First-principles data

Compound; Space group; System; Theory; Remark; Result; experiment
C8H12S4; P-1, no. 2; at 1.5 GPa; HSE06+D3; doubtful; harmonic average of the effective mass of holes over crystal directions 1.957 m_e; -
RbKP6; P4/mcc; -; DFT (PBEsol); doubtful; harmonic average of the effective mass of holes over crystal directions 0.448 m_e; -
NaCuBi2O2Se2; P-4m2; -; DFT (r2SCAN); doubtful; harmonic average of the effective mass of holes over crystal directions 0.843 m_e; -
CS2; Pbcn; at 6 GPa; r2SCAN+D3(BJ); -; harmonic average of the effective mass of holes over crystal directions 0.630 m_e; -
Ca2CdO3; P-3m1, no. 164; at the lattice parameters of Ca2MgO3; mBEEF; -; harmonic average of the effective mass of holes over crystal directions 0.849 m_e; -
GeS2; I-42d; -1% biaxial strain in the (100) plane; DFT (PBEsol); -; "harmonic average of the effective mass of holes over crystal directions 0.561 m_e; strain energy 1.233 meV/atom; average in-plane stress (tensile positive) -0.621 GPa"; -
WSBr4; P-1; at 1 GPa; r2SCAN+D3(BJ); doubtful; harmonic average of the effective mass of holes over crystal directions 1.440 m_e; -
C2H8N2; P21/c, no. 14; at 2 GPa; DFT (r2SCAN); doubtful; harmonic average of the effective mass of holes over crystal directions 1.087 m_e; -
TaCoSi; F-43m; -; DFT (LDA); -; "harmonic average of the effective mass of holes over crystal directions 0.645 m_e; Voigt–Reuss–Hill shear modulus 125.4 GPa; VRH Young's modulus 318.4 GPa; energy relative to the Pnma phase 72.63 meV/atom; VRH Poisson's ratio 0.270"; -
Li2SnSe2Te; Cmc21, no. 36; at 0.5 GPa; DFT (PBEsol); -; harmonic average of the effective mass of holes over crystal directions 0.532 m_e; -
zinc metaborate; I4/m, no. 87; -; PBEsol+D3(BJ); -; harmonic average of the effective mass of holes over crystal directions 2.646 m_e; -
weberite-type La3NbO7; Pnma, no. 62; -1.2% biaxial strain parallel to (100); DFT (r2SCAN); -; "harmonic average of the effective mass of holes over crystal directions 2.298 m_e; strain energy 2.631 meV/atom; average in-plane stress (tensile positive) -2.360 GPa"; -
MgZnSe2; R3m, no. 160; +2.4% biaxial strain in (10-10), no Poisson relaxation; DFT (r2SCAN); -; "harmonic average of the effective mass of holes over crystal directions 0.415 m_e; strain energy 11.05 meV/atom; average in-plane stress (tensile positive) 2.865 GPa"; -
In2Ga3Al3As8; P3m1; -; DFT (PBEsol); doubtful: the gap is so narrow that the bands may be inverted; harmonic average of the effective mass of holes over crystal directions 0.101 m_e; -
chalcopyrite cadmium silicon phosphide; -; +1.5% biaxial strain in (001), no Poisson relaxation; OFR2; -; "harmonic average of the effective mass of holes over crystal directions 0.273 m_e; strain energy 4.676 meV/atom; average in-plane stress (tensile positive) 2.585 GPa"; unstrained CdSiP2 (chalcopyrite, I-42d): hole mass = 0.7 m_e
CsNaZnS2; C2/c; -3% uniaxial strain along [100]; DFT (r2SCAN); -; "harmonic average of the effective mass of holes over crystal directions 0.898 m_e; strain energy 1.486 meV/atom; uniaxial normal stress (compression negative) -0.591 GPa"; -
Sr2OPo; P4/nmm, no. 129; -; BEEF-vdW; -; "harmonic average of the effective mass of holes over crystal directions 0.637 m_e; Voigt–Reuss–Hill shear modulus 17.95 GPa; VRH Young's modulus 46.49 GPa; c11 62.74 GPa; c12 51.47 GPa"; -
carbon diselenide; P42/mnm, no. 136; at 1.5 GPa; HSE06+D3; doubtful; harmonic average of the effective mass of holes over crystal directions 0.655 m_e; -
Pb2LiCuS2F2; P-4m2, no. 115; -2.4% biaxial strain parallel to (001); DFT (PBEsol); -; "harmonic average of the effective mass of holes over crystal directions 0.946 m_e; strain energy 6.725 meV/atom; average in-plane stress (tensile positive) -2.580 GPa"; -
MgHgZnS3; Imm2, no. 44; -; HLE17; -; harmonic average of the effective mass of holes over crystal directions 0.622 m_e; -
Pb3CdSe2Te2; R-3m, no. 166; at the lattice parameters of Pb3ZnSe2Te2; DFT (PBEsol); -; harmonic average of the effective mass of holes over crystal directions 0.481 m_e; -
CsAsH; C2/m, no. 12; -; DFT (PBEsol); -; "harmonic average of the effective mass of holes over crystal directions 0.445 m_e; Voigt–Reuss–Hill shear modulus 6.52 GPa; VRH Young's modulus 16.41 GPa; VRH Poisson's ratio 0.258; vL (polycrystal) 2.179 km/s"; -
C6H2B2Cl2O4; P-1, no. 2; -; DFT (r2SCAN); doubtful; harmonic average of the effective mass of holes over crystal directions 2.034 m_e; -
Ga5Al2N7; Imm2, no. 44; Imm2-type order, 29% pairs of dissimilar atoms; DFT (PBEsol); -; harmonic average of the effective mass of holes over crystal directions 0.669 m_e; -
thiourea (CH4N2S); Pnma; -; SG4; -; harmonic average of the effective mass of holes over crystal directions 1.431 m_e; -
CaLi4P2; R-3m, no. 166; -; DFT (PBEsol); -; "harmonic average of the effective mass of holes over crystal directions 0.405 m_e; median optical transition energy 3.873 eV"; -
HfO3; Cmcm; +1% biaxial strain in the (010) plane; r2SCAN+D3(BJ); doubtful; harmonic average of the effective mass of holes over crystal directions 3.257 m_e; -
C30H12O4; P-1, no. 2; at 4 GPa; non-SCC DFTB+LJ (tight binding); doubtful; harmonic average of the effective mass of holes over crystal directions 3.264 m_e; -
In3GaS4; Cm; +2% biaxial strain in the (100) plane, other dimensions held; r2SCAN+D3(BJ); -; "harmonic average of the effective mass of holes over crystal directions 0.340 m_e; strain energy 6.677 meV/atom; average in-plane stress (tensile positive) 2.130 GPa"; -
sodium orthoantimonate; P-43n, no. 218; -; vdW-DF3-opt2; -; harmonic average of the effective mass of holes over crystal directions 3.174 m_e; -
C7H3ClN2O2; P-1; at 1.5 GPa; r2SCAN+D3(BJ); doubtful; harmonic average of the effective mass of holes over crystal directions 3.388 m_e; -
K3Ag2AuAs2; P21/m, no. 11; -; DFT (r2SCAN); -; "harmonic average of the effective mass of holes over crystal directions 0.501 m_e; energy relative to the ordered C2/m structure 4.569 meV/atom"; -